Calculated properties

Formula & Symmetry & Case & Theory & Remark & Result \\
\hline
Nb$_2$Rh$_9$Zn & P4/mmm, no. 123 & - & PBEsol & - & heat of formation -0.41 eV per atom \\
RhPt$_2$Cu$_2$Ni$_3$ & C2/m, no. 12 & - & PBEsol & - & cell volume per atom 12.3 A^3/atom \\
Au$_4$GeSb$_3$ & Pm$\bar{3}$m, no. 221 & - & r2SCAN & - & unit cell dimension a 5.634 Å \\
ZrPdZn$_{11}$ & P$\bar{1}$, no. 2 & neutral Zn vacancy (next to 10 Zn), 26-atom simulation cell, with respect to the elemental phases & r2SCAN & - & defect formation enthalpy ΔH$_f$ 0.78 eV \\
Ta$_3$In & Pm$\bar{3}$n, no. 223 & - & HISS & - & density of states within about 0.4 eV of the Fermi energy 0.993 states/eV per atom \\
Ti10Ge3Si3 & P-62m & neutral Ge vacancy, 32-atom cell & r2SCAN & - & average outward movement of the atoms coordinating the defect site -0.026 Å; maximum displacement of a host atom from its unrelaxed position 0.090 Å \\
Sc$_5$MnCu$_4$ & P4/mmm, no. 123 & (110) slab, 4.5 Å thick film & r2SCAN & - & surface energy per unit area 1.26 J m⁻² \\
RbK2OsO4 & I-4m2 & - & r2SCAN & - & net spin moment 0.12 μ_B/atom \\
Ta2MoN3 & P-6m2 & P substituting for N (next to 6 Ta), 1 in 12 & r2SCAN & - & unit cell dimension a 2.965 Å; c 8.662 Å; avg. dopant–NN distance (6 neighbors) 2.341 Å; relative change in mean atomic volume 4.070 % \\
Fr$_2$NbBr$_6$ & Fm$\bar{3}$m, no. 225 & (110) slab, 7.6 Å thick film & r2SCAN & - & density of states within about 0.2 eV of the Fermi energy 1.483 states/eV per atom \\
Zr$_2$PbO$_2$ & I4/mmm, no. 139 & neutral Pb vacancy, 25-atom simulation cell, with respect to the elemental phases & HSE06 & doubtful: it includes the strain energy of another functional's geometry & defect formation enthalpy ΔH$_f$ 1.62 eV \\
TaV2Ni6Zn3 & Cmmm & - & PET-OMat-S (machine-learned potential) & - & transverse sound velocity v$_t$ of the polycrystalline aggregate 2.813 km/s; Debye temperature Θ$_D$ from the average sound velocity 405.1 K \\
TiPdGe & P31m & - & PBEsol & - & density of states within about 0.4 eV of the Fermi energy 0.637 states/eV per atom \\
BaAu$_2$GeTe$_4$ & I222, no. 23 & - & r2SCAN & - & unit cell dimension a 7.245 Å; b lattice parameter 8.491 Å; c 8.888 Å \\
Ti$_3$Pd$_4$ & R$\bar{3}$, no. 148 & Co incorporated on the Pd sublattice (8-fold site), 1 in every 16 substituted & r2SCAN & - & density of states within about 0.4 eV of the Fermi energy 0.957 states/eV per atom \\
YTiGe & I4/mmm, no. 139 & (100) slab, 8.0 Å thick film & HSE06 & - & net spin moment 0.66 μ_B/atom \\